Computed values

According to rev-vdW-DF2, the band of the Ru-C stretch of CH2 bonded to C and Ru (mixed with the skeletal bend at C bonded to three C and Ru; 2 modes per cell) at the reacting site after the step O-H* + Ru(EtCp)(dmpd) → O-Ru(dmpd)* + EtCpH (dmpd = 2,4-dimethylpentadienyl) on α-cristobalite SiO2(101) surface with 4.9 single silanol groups per nm² (1.6 nm² surface cell) (remark: not checked against measurements; the product may have lower forms) has an integrated IR absorption intensity per cell, polarised along the surface normal of 0.8 km/mol.